Calculated properties

crystal, symmetry, system, theory, remark, result, expt.
ordered GeS0.5Se0.5, -, two-dimensional crystal, HSE06@PBE, -, calculated bandgap 1.5 eV, -
rhombohedral PbZnTe2, R3m, +2% (0001) biaxial strain, HSE06+D3, -, calculated minimum direct band gap 1.130 eV; energy difference ΔE with respect to the unstrained lattice 5.254 meV/atom; average in-plane stress (σxx + σyy)/2 (tensile > 0) 1.171 GPa, -
YNi2Pb, P63/mmc, -, PET-OMat-S (machine-learned potential), -, G_VRH 41.03 GPa; polycrystalline Young's modulus (Hill) 108.2 GPa; elastic tensor component C11 163.5 GPa; elastic tensor component C12 84.80 GPa; elastic tensor component C13 68.93 GPa; elastic tensor component C33 130.5 GPa, -
Fe2NiZnP, P4/mmm, -, DFT-PBEsol, not the ground state, magnetization M 0.8 Bohr magnetons per atom, -
KMn2F7, Cmmm, -, DFT-r2SCAN, doubtful, volume per atom 14 Å3/atom, -
Cu2MnHfS4, I-42m, +2% biaxial strain in the (010) plane, DFT-HSE06, -, maximum distance from Hf to its first-shell neighbors 2.418 angstrom; perpendicular strain ε⊥ along the (010) normal -1.850 %, -
antiperovskite Sr3SnO, Pm-3m, sheared by +3% between the [110] and [001] axes, optB88-vdW, -, energy difference ΔE with respect to the unstrained lattice 3.148 meV/atom; τ_shear 1.230 GPa, -
triclinic ordered HfPtZn0.75Cd0.25, P-1, +1.2% (010) biaxial strain, DFT-PBEsol, -, volume per atom 17 Å3/atom, -
trigonal TiMnTe4, P-3m1, "+3% biaxial strain parallel to (0001), zero out-of-plane strain", r2SCAN+rVV10, -, density of electronic states g(E) within roughly 0.2 eV on either side of the Fermi level 0.510 states/eV per atom; degree of spin polarisation around EF 60.92 %; maximum atom-resolved spin moment 3.657 Bohr magnetons; energy difference ΔE with respect to the unstrained lattice 13.75 meV/atom; average in-plane stress (σxx + σyy)/2 (tensile > 0) 2.526 GPa, -
rhombohedral Ca4P2HBr, R-3m, -, DD-r2SCANH, -, calculated bandgap 2.7 eV, -
rhombohedral La4Zn2Ga, R-3m, -, r2SCAN+SOC, -, volume per atom 29 Å3/atom, -
cubic manganese(II) hexafluorotitanate, Fm-3m, -, WC, -, "hole effective mass (harmonic mean over directions) 1.477 mₑ; maximum atom-resolved spin moment 4.422 Bohr magnetons; magnetocrystalline anisotropy energy (MAE, easy axis positive) 0.000 meV/atom; MCA energy density (+ easy axis, − easy plane) 0.000 MJ/m³; orbital magnetic moment μL of the most magnetic species 0.003 Bohr magnetons", -
monoclinic C6H7N3O3, P21/c, -0.8% (001) biaxial strain, optB88-vdW, doubtful, CBM effective mass 4.03 mₑ, -
trigonal CoAuCu3In, P3m1, -, PET-OMat-S (machine-learned potential), -, lowest q = 0 optical phonon frequency ν_opt (minus sign if imaginary) 70.75 cm⁻¹, -
orthorhombic Zr3Pt, Cmcm, -, DFT-PBEsol, -, bulk modulus B0 120 GPa, -
cubic LiVRhTl, F-43m, -, vdW-DF-C09, -, elastic tensor component C44 40.22 GPa; Voigt-Reuss-Hill Poisson ratio ν_VRH 0.390; longitudinal sound velocity vl (polycrystalline) 4.317 km s⁻¹; transverse acoustic velocity vT in polycrystalline form 1.832 km s⁻¹; θD from the mean sound velocity 249.5 K, -
trigonal ordered Cs0.5K0.5Te0.5Se0.5, P3m1, keeping the CsRbTeSe lattice, MS1, -, hole effective mass (harmonic mean over directions) 2.020 mₑ, -
ZrB12, Fm-3m, +1% biaxial strain in the (001) plane, DFT-HSE06, -, density of electronic states g(E) within roughly 0.4 eV on either side of the Fermi level 0.087 states/eV per atom; energy difference ΔE with respect to the unstrained lattice 2.640 meV/atom; average in-plane stress (σxx + σyy)/2 (tensile > 0) 5.429 GPa, -
tetragonal VNbWRu3, P4mm, -1.6% (001) biaxial strain, PET-MAD-S 1.6 (machine-learned potential), -, volume per atom 14 Å3/atom, -
cubic perovskite SrNbO3, -, +1% (001) biaxial strain, TPSS, -, density of electronic states g(E) within roughly 0.2 eV on either side of the Fermi level 0.246 states/eV per atom, -
tetragonal V3NbFe2, P4/mmm, -, r2SCAN+rVV10, doubtful, formation enthalpy 0.0 eV atom⁻¹, -
trigonal Al3CoNi, P3m1, -, MS0, -, volume per atom 13 Å3/atom, -
wurtzite zinc(II) selenide, -, under uniaxial strain of -0.75% in the [1-100] direction, GW (G₀W₀@HSE06), -, calculated minimum direct band gap 2.865 eV, "unstrained ZnSe (wurtzite, P63mc): band gap = 2.83 eV (300 K, direct)"
cubic TaRhCoZn, F-43m, -, PET-OMat-S (machine-learned potential), -, lowest q = 0 optical phonon frequency ν_opt (minus sign if imaginary) 157.9 cm⁻¹, -